First-principles data

compound, symmetry, system, functional, remark, result
a Si dangling bond (backed by three C) near the interface of SiO2 on 4H-SiC(11-20), -, "0.8 Å into the 4H-SiC from interface 1, total charge 0, reaction: Si-H + H2O → Si-OH + H2", r2SCAN, "one path at one site in one model; more than one step, with one saddle converged; the reactants have a lower arrangement; not checked against measurements", ΔE‡ (forward) 1.60 eV
the gas-phase ligand exchange WF6 + GeH4 → WHF5 + GeH3F, -, -, ωB97X-D3(BJ), -, new W–H bond length in the first product 1.71 Å; MBO of the newly formed W–H bond in product 1 0.95; Hirshfeld atomic charge of tungsten in product 1 0.91 e; Ge–F internuclear separation for the new bond in the second-listed product 1.75 Å; Mayer bond order (MBO) of the newly formed Ge–F bond in the second product 0.92; Hirshfeld (stockholder) charge on the second product's Ge atom 0.41 e
Pd2Si, P-62m, "Ta_{Pd}, most favorable crystallographically distinct site, rich conditions limited only by the pure elements or spontaneous vacancies, no other intermetallics or compounds included", optB86b-vdW on r²SCAN geometries, not checked against measurements, dissolution energy of Ta from bulk Ta (Pd-rich) 1.19 eV; dissolution energy of Ta from bulk Ta (Si-rich) 0.18 eV
MoOCl3* + Al* → MoOCl2* + AlCl* on Mo(110) (14.3 Al/nm² precoverage), -, supercell area of 1.12 nm², r²SCAN+rVV10//rev-vdW-DF2, the same calculation in rev-vdW-DF2 missed its lab check on clean surfaces' barriers; the clean surface's value is doubtful, "transition-state energy relative to that on the clean surface, both referenced to the gas phase 2.55 eV"
CH3CCHCCH adsorbed on Al-terminated NiAl(100), -, -, rev-vdW-DF2, -, "shortest interfacial C–Al bond, adsorbate C to surface Al 1.98 Å; maximum C-C bond length within the adsorbate 1.54 Å"
SiHI2 adsorbed on Si-terminated Mo5Si3(110), -, -, optB88-vdW//rev-vdW-DF2, the same calculation in rev-vdW-DF2 missed its lab check, "formation energy relative to HI(g), SiH4(g) and H2(g) -3.27 eV"
CH3OH* → CH3O* + H* on EtCp-precovered Ir(111) (1.9 EtCp/nm²), -, supercell area of 1.61 nm², r²SCAN+rVV10//rev-vdW-DF2, the same calculation in rev-vdW-DF2 missed its lab check on clean surfaces' barriers; it binds differently on the clean surface; the clean surface's cell may differ in width, "transition-state energy relative to that on the clean surface, both referenced to the gas phase 0.05 eV"
amorphous SiO2 (4.1 OH/nm²), -, "etch step (*O)2Si(OH)2 + HF(g) + H2O(g) → (*O)2SiF(OH) + H2O(g) + H2O(g) (HF replacing OH, with H2O as the proton's relay), initial d(Si–O) = 1.60, 1.63, 1.64, 1.64 Å at one Si site, 1.45 nm² supercell", rev-vdW-DF2//r²SCAN+rVV10, "r2SCAN+rVV10 missed its lab check on barriers; one patch of a glass that a learned potential made; one site of one small amorphous model; the surface is metastable, as it has a lower form", reverse activation barrier relative to the adsorbed products 0.30 eV
α-Al2O3, R-3c, "Ta on Al's site, charge 0, spin 1, about C3 symmetry, nucleus: Al with 6 O at 1.81 to 1.99 Å, 3.25 Å from the atom with the most spin, mean of 3 alike", r²SCAN on HSE06 geometries, the isotropic part lacks core polarization, ²⁷Al isotropic hyperfine coupling constant 9.32 MHz; ²⁷Al dipolar hyperfine coupling b (A∥ = a_iso + 2b) 0.64 MHz
reaction MoH2(NH3)Cp2* → MoH(NH3)Cp2* + H* on Mo/N-terminated β-Mo2N(001), -, -, optB88-vdW//rev-vdW-DF2, "the same calculation in rev-vdW-DF2 missed its lab check; an adsorbate's ring lies on the surface, and has nearly left its metal; the barrier may be far too high, as the path may not begin at the reactant's lowest pose", energy barrier for the surface reaction from the adsorbed initial state 0.75 eV
SiO2/Si(001), -, "Si atom (bonded to 1 F at 1.59 Å, 1 O at 1.64 Å and 2 Si at 2.33 to 2.37 Å; bonded to the added F; 0.8 Å into the Si from the interface) at a regular Si-Si bond with added 2 F (charge 0; 1.1 Å into the amorphous SiO2 from the interface) in a stack", HSE06, one small model of the interface; atoms move off their sites, IAO-derived net atomic charge q(Si) in the ground state 1.12 e
"Si(CH3)3(ads) → Si(CH3)2(ads) + CH3(ads) on η2-phase CuAl(001), Al/Cu-terminated, Miller indices referred to axes b < c < a", -, -, rev-vdW-DF2, -, "Si-C bond length in the transition state (breaking bond) 2.83 Å; transition-state imaginary-mode wavenumber with immobile slab atoms, sign dropped 78 cm⁻¹; transition-state net Bader charge of the adsorbate -0.47 e; ZPE(TS) − ZPE(reactant state) -0.05 eV"